Relaxed structures from a DFT study of interstitial C in GaAs (F-43m)

They can include metastable forms and reference structures, such as a clean host or a free molecule. Learned potentials proposed many of the starting structures, and made any amorphous part.

A periodic cell (As128CGa128, charge +1, net moment 1 μB), relaxed in HSE06:
257
Lattice="-11.3671 11.3671 11.3671 11.3671 -11.3671 11.3671 11.3671 11.3671 -11.3671" pbc="T T T"
Ga 11.374 8.679 -8.679
As 12.778 7.207 -7.207
As 9.937 9.981 -7.144
Ga 5.681 5.681 -5.681
Ga 11.368 5.749 -5.75
Ga 8.525 8.533 -5.708
Ga 8.515 14.205 -5.683
As 7.122 4.272 -4.272
As 12.774 4.308 -4.308
As 18.458 4.258 -4.258
As 4.255 7.09 -4.254
As 9.95 7.126 -4.286
As 7.099 9.945 -4.273
As 9.942 12.783 -4.273
As 7.104 15.628 -4.263
Ga 11.37 2.87 -2.87
Ga 16.998 2.859 -2.859
Ga 8.539 5.697 -2.855
Ga 14.189 5.703 -2.86
Ga 11.363 8.539 -2.852
Ga 5.723 2.844 -2.844
Ga 2.84 5.665 -2.828
Ga 5.684 8.52 -2.844
Ga 2.825 11.363 -2.82
Ga 8.517 11.365 -2.849
Ga 5.681 14.209 -2.84
Ga 2.851 17.058 -2.843
As 7.145 1.428 -1.428
As 12.775 1.434 -1.434
As 18.396 1.431 -1.431
As 4.319 4.287 -1.427
As 9.959 4.28 -1.432
As 15.595 4.281 -1.429
As 1.421 7.09 -1.414
As 7.125 7.119 -1.427
As 12.781 7.122 -1.429
As 4.265 9.942 -1.421
As 9.944 9.954 -1.427
As 1.417 12.793 -1.406
As 7.102 12.786 -1.423
As 4.268 15.636 -1.418
As 1.434 18.489 -1.411
As 1.706 1.278 -1.277
C 1.055 0 -0.002
Ga 5.754 0 0
Ga 11.371 0 0
Ga 16.992 0 0
Ga 8.554 2.854 -0.002
Ga 14.186 2.853 -0.005
Ga 19.736 2.926 -0.015
Ga -0.001 5.672 0.005
Ga 5.722 5.705 0.006
Ga 11.369 5.7 -0.003
Ga 16.993 5.724 -0.009
Ga 2.846 8.518 -0.002
Ga 8.533 8.538 0.002
Ga 5.682 11.367 0
Ga 11.361 11.367 0
Ga 2.846 14.216 0.002
Ga 8.533 14.196 -0.002
Ga 2.988 2.897 0.07
As 1.705 -1.275 1.276
As 7.145 -1.428 1.428
As 12.775 -1.434 1.434
As 18.396 -1.431 1.431
As 9.96 1.425 1.425
As 15.592 1.425 1.425
As 1.434 4.246 1.411
As 7.147 4.285 1.421
As 12.778 4.275 1.424
As 18.381 4.32 1.439
As 4.268 7.098 1.418
As 9.957 7.123 1.423
As 15.598 7.132 1.427
As 1.417 9.941 1.406
As 7.102 9.948 1.423
As 4.265 12.792 1.421
As 9.944 12.78 1.427
As 1.421 15.644 1.414
As 4.387 1.451 1.45
As 21.028 1.549 1.55
Ga 5.723 -2.844 2.844
Ga 0.013 2.828 2.828
Ga 16.999 2.85 2.85
Ga 2.851 5.676 2.843
Ga 8.549 5.704 2.849
Ga 14.192 5.697 2.848
Ga 0.003 8.518 2.827
Ga 5.681 8.526 2.839
Ga 11.37 8.54 2.849
Ga 2.825 11.371 2.82
Ga 8.517 11.369 2.848
Ga -0.004 14.219 2.828
Ga 5.684 14.215 2.843
Ga 2.84 17.07 2.828
Ga 11.37 -2.869 2.869
Ga 16.998 -2.859 2.859
Ga 8.554 -0.002 2.853
Ga 14.186 -0.005 2.853
Ga 19.735 -0.015 2.927
Ga 2.988 0.07 2.896
Ga 5.768 2.876 2.876
Ga 11.369 2.851 2.851
As 1.435 1.411 4.245
As -1.428 4.245 4.245
As 1.415 7.091 4.249
As -1.41 9.943 4.244
As 4.23 9.94 4.234
As -4.242 12.794 4.248
As 1.414 12.796 4.245
As -1.417 15.653 4.241
As 7.122 -4.272 4.272
As 12.774 -4.308 4.308
As 18.459 -4.258 4.257
As 4.319 -1.427 4.287
As 9.959 -1.432 4.28
As 15.595 -1.429 4.281
As 7.147 1.421 4.285
As 12.778 1.424 4.275
As 18.38 1.439 4.321
As 4.279 4.261 4.261
As 9.954 4.275 4.275
As 15.602 4.275 4.275
As 7.103 7.106 4.262
As 12.782 7.118 4.276
As 9.942 9.951 4.273
As 7.099 12.789 4.273
As 4.255 15.644 4.254
Ga 5.625 11.376 5.643
Ga 5.681 -5.681 5.681
Ga 11.368 -5.749 5.749
Ga 8.539 -2.855 5.697
Ga 14.19 -2.86 5.703
Ga 2.84 -2.828 5.664
Ga -0.001 0.005 5.672
Ga 5.722 0.007 5.705
Ga 11.369 -0.002 5.7
Ga 16.993 -0.009 5.724
Ga 2.851 2.843 5.676
Ga 8.549 2.849 5.704
Ga 14.192 2.848 5.697
Ga -0.004 5.668 5.668
Ga 5.685 5.687 5.687
Ga 11.364 5.698 5.698
Ga 17.052 5.68 5.68
Ga -2.819 8.518 5.663
Ga 2.825 8.519 5.67
Ga 8.515 8.529 5.683
Ga -5.645 11.361 5.662
Ga 0.002 11.369 5.666
Ga 11.366 11.362 5.695
Ga -2.828 14.222 5.67
Ga 2.822 14.227 5.664
Ga 8.525 14.201 5.708
As 7.013 9.928 7.046
As 4.255 -4.254 7.09
As 9.95 -4.286 7.126
As 1.421 -1.414 7.09
As 7.125 -1.427 7.119
As 12.781 -1.429 7.122
As 4.268 1.418 7.098
As 9.957 1.424 7.123
As 15.597 1.427 7.132
As 1.415 4.249 7.091
As 7.103 4.262 7.106
As 12.782 4.276 7.118
As -7.088 7.106 7.106
As -1.413 7.092 7.092
As 4.235 7.092 7.092
As 9.939 7.122 7.122
As -4.22 9.946 7.082
As 1.411 9.943 7.092
As -7.048 12.794 7.08
As -1.408 12.799 7.087
As 4.228 12.796 7.086
As 9.937 12.754 7.144
As 12.778 -7.206 7.206
Ga 8.368 11.382 8.44
Ga 8.525 -5.708 8.533
Ga 11.363 -2.852 8.539
Ga 5.684 -2.844 8.519
Ga 2.846 -0.002 8.518
Ga 8.533 0.002 8.538
Ga 0.003 2.827 8.518
Ga 5.681 2.84 8.526
Ga 11.37 2.849 8.54
Ga -2.819 5.663 8.518
Ga 2.825 5.67 8.519
Ga 8.515 5.683 8.529
Ga -5.6 8.492 8.492
Ga 0.002 8.516 8.516
Ga 5.632 8.517 8.517
Ga 11.38 8.539 8.539
Ga -8.379 11.297 8.471
Ga -2.813 11.369 8.513
Ga 2.819 11.372 8.514
Ga 11.375 -8.678 8.678
As 9.659 9.815 9.816
As 7.099 -4.273 9.945
As 4.265 -1.421 9.942
As 1.417 1.406 9.941
As 7.102 1.423 9.948
As -1.41 4.244 9.943
As 4.23 4.234 9.94
As 7.013 7.046 9.928
As -4.22 7.082 9.946
As 1.411 7.092 9.943
As -6.981 9.917 9.917
As -1.407 9.942 9.942
As 4.225 9.942 9.942
As 9.937 -7.144 9.98
As 9.944 -1.427 9.954
As 9.942 4.273 9.951
Ga -8.38 8.471 11.298
Ga 2.825 -2.821 11.363
Ga 8.517 -2.848 11.365
Ga 5.682 0 11.367
Ga 11.361 0 11.367
Ga 2.825 2.82 11.371
Ga 8.517 2.848 11.369
Ga 5.625 5.642 11.376
Ga -5.645 5.662 11.36
Ga 0.002 5.667 11.369
Ga 11.366 5.695 11.362
Ga 8.367 8.439 11.382
Ga -2.813 8.513 11.369
Ga 2.819 8.514 11.372
Ga 10.531 11.365 11.366
As 9.942 -4.273 12.783
As 1.417 -1.406 12.793
As 7.102 -1.423 12.786
As 4.265 1.421 12.792
As 9.944 1.427 12.78
As -4.242 4.249 12.794
As 1.414 4.245 12.796
As 7.099 4.273 12.789
As -7.049 7.081 12.794
As -1.408 7.087 12.799
As 4.228 7.086 12.796
As 9.937 7.144 12.753
Ga 8.515 -5.683 14.204
Ga 5.681 -2.84 14.209
Ga 2.846 0.002 14.216
Ga 8.533 -0.002 14.196
Ga -0.004 2.828 14.219
Ga 5.684 2.844 14.215
Ga -2.828 5.67 14.222
Ga 2.822 5.664 14.227
Ga 8.525 5.708 14.201
As 7.103 -4.263 15.628
As 4.268 -1.418 15.636
As 1.421 1.414 15.644
As 4.255 4.254 15.644
As -1.417 4.241 15.652
Ga 2.851 -2.843 17.058
Ga 2.84 2.828 17.069
As 1.434 -1.411 18.489

A periodic cell (As128CGa128), relaxed in r2SCAN:
257
Lattice="-11.3357 11.3357 11.3357 11.3357 -11.3357 11.3357 11.3357 11.3357 -11.3357" pbc="T T T"
Ga 11.33 8.507 -8.498
As 12.748 7.091 -7.082
As 9.878 9.894 -7.087
Ga 5.665 5.662 -5.662
Ga 11.331 5.671 -5.667
Ga 8.478 8.483 -5.662
Ga 5.662 11.326 -5.659
Ga 11.278 11.297 -5.663
Ga 8.488 14.168 -5.666
As 7.088 4.252 -4.245
As 4.252 7.076 -4.24
As 9.914 7.088 -4.245
As 7.071 9.905 -4.238
As 4.247 12.734 -4.232
As 9.894 12.746 -4.244
As 7.071 15.582 -4.246
Ga 5.673 2.838 -2.826
Ga 2.827 5.666 -2.824
Ga 8.5 5.669 -2.823
Ga 14.176 5.674 -2.845
Ga 5.663 8.488 -2.812
Ga 11.338 8.51 -2.835
Ga 2.843 11.304 -2.802
Ga 8.486 11.329 -2.827
Ga 5.663 14.161 -2.825
Ga 2.841 17.005 -2.825
As 9.972 4.259 -1.456
As 1.414 1.42 -1.408
As 7.096 1.418 -1.417
As 4.252 4.251 -1.408
As 15.587 4.253 -1.426
As 1.412 7.079 -1.403
As 7.073 7.07 -1.389
As 12.765 7.096 -1.428
As 4.241 9.87 -1.368
As 9.914 9.917 -1.415
As 1.429 12.742 -1.405
As 7.072 12.741 -1.403
As 4.252 15.584 -1.407
As 1.43 18.424 -1.405
Ga 8.587 2.821 -0.064
Ga 5.673 0.005 0.005
Ga 22.661 0.003 0.003
Ga 14.177 2.832 -0.008
Ga 19.807 2.834 -0.014
Ga 2.824 2.851 0.005
Ga 5.647 5.655 0.042
Ga 11.36 5.674 -0.009
Ga 8.501 8.498 0.005
Ga 0.002 11.328 0.001
Ga 5.663 11.314 0.014
Ga 2.841 14.164 0.011
Ga 8.479 14.164 0.018
Ga 0.031 17.008 0.029
Ga 5.659 17.005 0.013
Ga 2.846 8.425 0.077
As 7.204 4.252 1.333
As 1.414 -1.408 1.42
As 7.097 -1.418 1.418
As 4.248 1.425 1.427
As 9.954 1.405 1.405
As 15.587 1.413 1.413
As 21.2 1.397 1.397
As 1.311 4.224 1.358
As 12.767 4.252 1.411
As 18.407 4.256 1.412
As 9.945 7.094 1.408
As 1.412 9.906 1.422
As 7.073 9.892 1.432
As 4.252 12.742 1.426
As 9.914 12.748 1.414
As 1.433 15.582 1.436
As 7.074 15.588 1.43
As -1.414 18.422 1.419
As 4.192 6.949 1.553
Ga 5.948 2.662 2.665
Ga 5.674 -2.827 2.837
Ga 8.589 -0.066 2.821
Ga 14.177 -0.009 2.832
Ga 19.807 -0.014 2.834
Ga -0.065 2.806 2.805
Ga 11.36 2.827 2.827
Ga 16.999 2.833 2.833
Ga 8.552 5.669 2.833
Ga 14.178 5.676 2.826
Ga -0.058 8.541 2.829
Ga 5.647 8.461 2.846
Ga 11.36 8.511 2.828
Ga 2.827 11.326 2.835
Ga 8.5 11.326 2.832
Ga -0.004 14.166 2.833
Ga 5.665 14.165 2.84
Ga -2.833 17.002 2.832
Ga 2.837 17.007 2.847
Ga 2.823 0.003 2.852
Ga 2.576 5.558 2.945
As 1.309 1.357 4.222
C 3.233 4.251 4.248
As 12.767 7.091 4.25
As 7.205 7.17 4.248
As 9.972 9.959 4.243
As 1.412 12.747 4.248
As 7.089 12.747 4.25
As 7.089 -4.245 4.252
As 9.973 -1.457 4.259
As 4.252 -1.41 4.251
As 15.587 -1.426 4.254
As 7.206 1.331 4.252
As 12.767 1.411 4.252
As 18.406 1.412 4.256
As 5.071 4.242 4.258
As -1.436 4.251 4.251
As 9.955 4.25 4.251
As 15.585 4.251 4.251
As 1.309 7.145 4.278
As -1.457 9.943 4.254
As 4.252 9.911 4.25
As -1.417 15.587 4.251
As 4.255 15.587 4.251
Ga 2.576 2.944 5.553
Ga 5.665 -5.663 5.662
Ga 11.332 -5.667 5.672
Ga 2.827 -2.824 5.667
Ga 8.5 -2.823 5.67
Ga 14.177 -2.845 5.674
Ga 5.647 0.042 5.654
Ga 11.36 -0.009 5.674
Ga 8.551 2.832 5.669
Ga 14.179 2.826 5.676
Ga -0.066 5.697 5.696
Ga 11.359 5.675 5.675
Ga 16.999 5.669 5.669
Ga -2.865 8.516 5.668
Ga 2.823 8.498 5.65
Ga 8.588 8.567 5.68
Ga -0.005 11.331 5.664
Ga 5.673 11.329 5.664
Ga -2.833 14.171 5.669
Ga 2.837 14.165 5.655
Ga 5.949 5.839 5.837
As 4.192 1.553 6.947
As 12.748 -7.082 7.091
As 4.252 -4.24 7.076
As 9.914 -4.245 7.088
As 1.412 -1.404 7.079
As 7.072 -1.389 7.07
As 12.765 -1.429 7.096
As 9.946 1.409 7.093
As 12.767 4.25 7.091
As 1.311 4.278 7.141
As -7.084 7.089 7.089
As -1.471 7.106 7.105
As 4.248 7.075 7.075
As 9.953 7.097 7.097
As -4.267 9.931 7.089
As 1.414 9.91 7.082
As 7.097 9.919 7.084
As 4.249 12.746 7.073
As -7.087 12.765 7.092
As -1.414 12.751 7.083
As 1.433 15.591 7.066
As 7.074 15.585 7.072
As 7.205 4.25 7.169
Ga 2.847 0.077 8.424
Ga 11.33 -8.498 8.507
Ga 8.479 -5.662 8.484
Ga 5.663 -2.812 8.488
Ga 11.338 -2.835 8.511
Ga 8.501 0.005 8.497
Ga -0.056 2.83 8.539
Ga 5.646 2.847 8.459
Ga 11.36 2.828 8.511
Ga 2.824 5.649 8.497
Ga -2.864 5.668 8.515
Ga -5.674 8.508 8.508
Ga -0.01 8.499 8.499
Ga 5.673 8.497 8.496
Ga 11.359 8.512 8.512
Ga -8.498 11.346 8.511
Ga -2.832 11.333 8.499
Ga 2.837 11.327 8.491
Ga 8.503 11.339 8.505
Ga 0.031 14.165 8.473
Ga 5.659 14.168 8.489
Ga 8.588 5.681 8.567
As 9.879 -7.088 9.895
As 7.071 -4.239 9.905
As 4.24 -1.368 9.87
As 9.913 -1.415 9.917
As 1.412 1.423 9.905
As 7.072 1.432 9.89
As -1.457 4.254 9.943
As 4.252 4.251 9.91
As -4.267 7.088 9.931
As 1.414 7.082 9.909
As 7.096 7.084 9.919
As -7.083 9.927 9.927
As -1.415 9.919 9.919
As 4.253 9.91 9.91
As 9.921 9.918 9.918
As 1.431 12.749 9.907
As 7.068 12.749 9.907
As 9.972 4.243 9.958
Ga 5.662 -5.659 11.327
Ga 11.278 -5.664 11.298
Ga 2.843 -2.802 11.304
Ga 8.485 -2.827 11.329
Ga 0.002 0.002 11.327
Ga 5.663 0.014 11.314
Ga 2.827 2.836 11.325
Ga 8.499 2.833 11.325
Ga -0.005 5.664 11.33
Ga 5.673 5.665 11.328
Ga -8.498 8.51 11.346
Ga -2.832 8.499 11.333
Ga 2.838 8.491 11.327
Ga 8.503 8.504 11.339
Ga 0.024 11.325 11.325
Ga 5.662 11.329 11.33
As 4.247 -4.232 12.734
As 9.893 -4.244 12.746
As 1.429 -1.405 12.742
As 7.071 -1.403 12.74
As 4.252 1.426 12.742
As 9.914 1.414 12.747
As 1.413 4.249 12.746
As 7.088 4.25 12.747
As 4.249 7.073 12.745
As 1.431 9.907 12.748
As 7.068 9.907 12.749
As -7.087 7.092 12.765
As -1.413 7.083 12.751
Ga 8.488 -5.666 14.168
Ga 5.662 -2.824 14.161
Ga 2.841 0.011 14.164
Ga 8.478 0.018 14.164
Ga -0.004 2.834 14.166
Ga 5.665 2.84 14.164
Ga -2.833 5.669 14.171
Ga 2.838 5.655 14.165
Ga 0.032 8.472 14.165
Ga 5.659 8.489 14.168
As 7.07 -4.246 15.582
As 4.251 -1.407 15.584
As 1.433 1.437 15.583
As 7.074 1.43 15.588
As -1.417 4.251 15.587
As 4.255 4.251 15.587
As 1.434 7.066 15.591
As 7.074 7.071 15.585
Ga 2.841 -2.825 17.005
Ga 0.031 0.029 17.008
Ga 5.659 0.014 17.006
Ga -2.833 2.833 17.002
Ga 2.838 2.848 17.008
As 1.431 -1.405 18.425
As -1.414 1.419 18.422

A periodic cell (As128CGa128), relaxed in HSE06:
257
Lattice="-11.3671 11.3671 11.3671 11.3671 -11.3671 11.3671 11.3671 11.3671 -11.3671" pbc="T T T"
Ga 11.36 8.531 -8.521
As 12.782 7.111 -7.102
As 9.905 9.922 -7.107
Ga 5.68 5.677 -5.678
Ga 11.361 5.687 -5.683
Ga 8.501 8.507 -5.678
Ga 11.309 11.33 -5.68
Ga 5.676 11.357 -5.674
Ga 8.509 14.207 -5.682
As 7.107 4.263 -4.257
As 4.262 7.095 -4.252
As 9.94 7.107 -4.257
As 9.919 12.781 -4.256
As 7.089 15.625 -4.258
As 7.09 9.932 -4.25
As 4.257 12.769 -4.244
Ga 14.214 5.69 -2.853
Ga 5.688 2.845 -2.835
Ga 2.834 5.682 -2.831
Ga 8.522 5.684 -2.831
Ga 5.678 8.511 -2.819
Ga 11.368 8.534 -2.843
Ga 2.85 11.335 -2.81
Ga 8.508 11.36 -2.835
Ga 5.677 14.2 -2.832
Ga 2.848 17.053 -2.833
As 9.999 4.271 -1.46
As 1.417 1.424 -1.411
As 7.115 1.422 -1.421
As 4.262 4.263 -1.413
As 15.629 4.265 -1.431
As 1.414 7.098 -1.407
As 7.091 7.088 -1.393
As 12.799 7.115 -1.433
As 4.251 9.897 -1.372
As 9.94 9.944 -1.419
As 1.432 12.777 -1.409
As 7.09 12.775 -1.407
As 4.262 15.627 -1.411
As 1.434 18.476 -1.409
Ga 8.61 2.83 -0.064
Ga 5.688 0.004 0.004
Ga 22.723 0.004 0.003
Ga 14.216 2.84 -0.009
Ga 19.861 2.842 -0.014
Ga 2.83 2.86 0.005
Ga 5.661 5.67 0.042
Ga 11.39 5.69 -0.009
Ga 8.523 8.52 0.005
Ga 5.678 11.345 0.014
Ga 0.001 11.359 0.001
Ga 2.847 14.203 0.011
Ga 8.501 14.203 0.018
Ga 0.03 17.055 0.029
Ga 5.673 17.053 0.013
Ga 2.852 8.448 0.077
As 7.222 4.264 1.338
As 1.416 -1.411 1.424
As 7.116 -1.421 1.422
As 4.258 1.428 1.428
As 9.98 1.409 1.409
As 15.629 1.417 1.417
As 21.258 1.402 1.401
As 1.315 4.236 1.365
As 12.802 4.264 1.414
As 18.456 4.267 1.416
As 9.972 7.112 1.413
As 1.414 9.932 1.427
As 7.091 9.918 1.437
As 4.262 12.777 1.43
As 9.94 12.782 1.418
As 1.436 15.626 1.44
As 7.093 15.631 1.434
As -1.419 18.473 1.423
As 4.203 6.969 1.557
Ga 5.964 2.667 2.667
Ga 5.688 -2.834 2.845
Ga 8.611 -0.065 2.829
Ga 14.216 -0.009 2.839
Ga 19.861 -0.013 2.842
Ga -0.066 2.814 2.814
Ga 11.391 2.835 2.835
Ga 17.044 2.84 2.84
Ga 8.574 5.684 2.841
Ga 14.217 5.692 2.833
Ga 11.39 8.534 2.835
Ga -0.058 8.561 2.838
Ga 2.834 11.357 2.843
Ga 8.522 11.356 2.841
Ga -0.006 14.205 2.841
Ga 5.68 14.203 2.848
Ga -2.842 17.049 2.84
Ga 2.83 0.004 2.86
Ga 5.661 8.484 2.855
Ga 2.844 17.055 2.855
Ga 2.589 5.57 2.956
As 1.313 1.363 4.236
As 7.107 -4.257 4.263
As 9.999 -1.461 4.271
As 4.262 -1.413 4.263
As 15.629 -1.431 4.265
As 7.224 1.336 4.263
As 12.802 1.414 4.264
As 18.456 1.416 4.267
As -1.442 4.263 4.263
C 3.253 4.263 4.263
As 5.089 4.256 4.269
As 9.982 4.263 4.263
As 15.627 4.263 4.262
As 12.802 7.111 4.261
As 1.314 7.161 4.289
As 7.223 7.189 4.261
As 4.262 9.938 4.263
As -1.462 9.97 4.265
As 9.999 9.986 4.254
As 1.415 12.782 4.26
As 7.107 12.782 4.262
As -1.422 15.63 4.263
As 4.265 15.63 4.263
Ga 2.586 2.955 5.569
Ga 5.68 -5.678 5.677
Ga 11.361 -5.683 5.687
Ga 14.214 -2.853 5.69
Ga 2.834 -2.831 5.682
Ga 8.522 -2.831 5.684
Ga 5.661 0.042 5.67
Ga 11.39 -0.009 5.69
Ga 8.573 2.842 5.684
Ga 14.217 2.833 5.692
Ga -0.066 5.711 5.711
Ga 11.391 5.691 5.69
Ga 17.044 5.685 5.685
Ga -2.873 8.539 5.683
Ga 2.83 8.521 5.665
Ga 8.61 8.59 5.696
Ga -0.007 11.361 5.679
Ga 5.688 11.36 5.68
Ga -2.842 14.21 5.685
Ga 2.844 14.204 5.67
Ga 5.965 5.859 5.858
As 4.202 1.557 6.968
As 12.782 -7.102 7.11
As 4.263 -4.251 7.095
As 9.94 -4.257 7.107
As 1.414 -1.407 7.098
As 7.091 -1.392 7.088
As 12.799 -1.433 7.115
As 9.972 1.413 7.112
As 12.802 4.261 7.111
As -7.105 7.108 7.108
As -1.476 7.124 7.124
As 4.259 7.098 7.098
As 9.98 7.117 7.116
As 1.416 9.937 7.101
As 7.116 9.946 7.103
As -4.28 9.958 7.108
As -7.107 12.8 7.112
As -1.419 12.787 7.102
As 4.26 12.78 7.092
As 1.436 15.634 7.085
As 7.093 15.629 7.091
As 1.314 4.289 7.161
As 7.223 4.262 7.188
Ga 2.853 0.078 8.447
Ga 11.361 -8.521 8.531
Ga 8.501 -5.678 8.508
Ga 5.678 -2.819 8.511
Ga 11.368 -2.843 8.534
Ga 8.523 0.005 8.52
Ga 11.39 2.835 8.534
Ga 5.661 2.855 8.483
Ga -2.873 5.683 8.539
Ga 2.83 5.665 8.521
Ga -5.69 8.531 8.531
Ga -0.012 8.522 8.522
Ga 5.688 8.522 8.522
Ga 11.389 8.536 8.536
Ga -8.523 11.378 8.535
Ga -2.841 11.365 8.522
Ga 2.844 11.358 8.514
Ga 8.526 11.37 8.528
Ga 0.03 14.204 8.496
Ga 5.673 14.207 8.512
Ga -0.058 2.838 8.562
Ga 8.611 5.696 8.59
As 9.905 -7.107 9.922
As 7.09 -4.25 9.932
As 4.251 -1.372 9.897
As 9.94 -1.419 9.944
As 1.414 1.427 9.932
As 7.091 1.437 9.917
As 4.262 4.263 9.938
As 1.417 7.101 9.936
As 7.116 7.103 9.946
As -1.42 9.946 9.946
As 4.263 9.938 9.938
As 9.947 9.946 9.946
As 1.434 12.783 9.934
As 7.087 12.785 9.934
As -1.462 4.265 9.97
As 9.999 4.255 9.986
As -4.28 7.108 9.958
As -7.104 9.954 9.954
Ga 11.309 -5.68 11.331
Ga 2.85 -2.81 11.335
Ga 5.678 0.014 11.344
Ga 5.677 -5.674 11.357
Ga 8.508 -2.835 11.36
Ga 0.001 0.001 11.359
Ga 2.834 2.843 11.356
Ga 8.522 2.841 11.356
Ga -0.007 5.679 11.361
Ga 5.688 5.68 11.36
Ga -8.523 8.535 11.378
Ga -2.841 8.522 11.364
Ga 2.844 8.514 11.358
Ga 8.526 8.528 11.37
Ga 0.022 11.357 11.356
Ga 5.677 11.361 11.361
As 9.919 -4.256 12.781
As 4.257 -4.244 12.769
As 1.432 -1.409 12.777
As 7.09 -1.407 12.775
As 4.263 1.43 12.777
As 9.94 1.418 12.782
As 1.415 4.26 12.782
As 7.107 4.262 12.782
As -7.107 7.112 12.8
As -1.419 7.102 12.786
As 4.26 7.092 12.78
As 1.434 9.934 12.783
As 7.087 9.934 12.784
Ga 8.51 -5.682 14.207
Ga 5.677 -2.832 14.199
Ga 2.847 0.011 14.203
Ga 8.501 0.018 14.203
Ga -0.006 2.841 14.205
Ga 5.68 2.848 14.203
Ga -2.842 5.685 14.21
Ga 2.844 5.67 14.204
Ga 0.03 8.496 14.204
Ga 5.673 8.512 14.207
As 7.089 -4.258 15.625
As 4.262 -1.411 15.627
As 1.436 1.44 15.625
As 7.093 1.434 15.631
As -1.422 4.263 15.63
As 4.265 4.262 15.63
As 1.436 7.085 15.634
As 7.093 7.091 15.628
Ga -2.842 2.84 17.049
Ga 2.848 -2.833 17.053
Ga 0.03 0.029 17.055
Ga 5.673 0.013 17.052
Ga 2.844 2.855 17.055
As 1.434 -1.409 18.476
As -1.419 1.423 18.473
